{"compound": "low-density non-crystalline InGaZnO4 (mass density 4.75 g/cm³)", "system": "O atom (bonded to 2 In and 1 Ga; 3.30 Å from the defect) at an O vacancy holding two H (charge +2; as one H on metal and a hydroxyl; the missing O was bonded to 2 In, 1 Ga and 1 Zn; nearest metals Ga at 1.9 Å, In at 2.2 Å, In at 2.6 Å, Zn at 2.6 Å and Zn at 3.5 Å)", "method": "DFT (r2SCAN)", "remark": "not checked against measurements; a learned potential made the glass; without the cell's charged background, about 0.2 eV higher per unit of positive charge; with the core hole its sign may differ", "initial-state O 1s core-level binding energy shift relative to the O average in the defect-free film [eV]": -0.35, "initial-state ΔBE(O 1s) vs. the same atom without the defect [eV]": 0.10}